Task: estimate the r²SCAN+rVV10 result for an α-In2Se3-type In2S3 bilayer with AbBcA BaCcB stacking and the fourfold-coordinated cations of both layers away from the interface (sites lettered from the bottom, anions in capitals, doped by two symmetric gates, carriers at 300 K, atoms held fixed) (remark: not checked against measurements).
Answer: share of the carriers on layer 1 from the bottom with 0.3×10¹³ electrons per cm² 0.52, share of the carriers on layer 2 from the bottom with 0.3×10¹³ electrons per cm² 0.48, share of the carriers on layer 1 from the bottom with 1×10¹³ electrons per cm² 0.51, share of the carriers on layer 2 from the bottom with 1×10¹³ electrons per cm² 0.49, share of the carriers on layer 1 from the bottom with 3×10¹³ electrons per cm² 0.50 and share of the carriers on layer 2 from the bottom with 3×10¹³ electrons per cm² 0.50

Q: What does r²SCAN+rVV10 give for a parallel bilayer of MoSi2N4 in AbBcBbA BcCaCcB stacking (sites lettered from the bottom, anions in capitals, doped by two symmetric gates, carriers at 300 K, atoms held fixed) (remark: not checked against measurements)?
A: The share of the carriers on layer 1 from the bottom with 0.3×10¹³ electrons per cm² is 0.06, the share of the carriers on layer 2 from the bottom with 0.3×10¹³ electrons per cm² is 0.94, the share of the carriers on layer 1 from the bottom with 1×10¹³ electrons per cm² is 0.27, the share of the carriers on layer 2 from the bottom with 1×10¹³ electrons per cm² is 0.73, the share of the carriers on layer 1 from the bottom with 3×10¹³ electrons per cm² is 0.41 and the share of the carriers on layer 2 from the bottom with 3×10¹³ electrons per cm² is 0.59.

Q: What does rev-vdW-DF2 with spin-orbit coupling give for a 4-layer stack of MoSe2 in AbA BcB AbA BcB stacking (sites lettered from the bottom, anions in capitals, doped by two symmetric gates, carriers at 300 K, atoms held fixed) (remark: not checked against measurements)?
A: The share of the carriers on layer 1 from the bottom with 0.3×10¹³ electrons per cm² is 0.16, the share of the carriers on layer 2 from the bottom with 0.3×10¹³ electrons per cm² is 0.30, the share of the carriers on layer 3 from the bottom with 0.3×10¹³ electrons per cm² is 0.39, the share of the carriers on layer 4 from the bottom with 0.3×10¹³ electrons per cm² is 0.14, the share of the carriers on layer 1 from the bottom with 1×10¹³ electrons per cm² is 0.18 and the share of the carriers on layer 2 from the bottom with 1×10¹³ electrons per cm² is 0.29.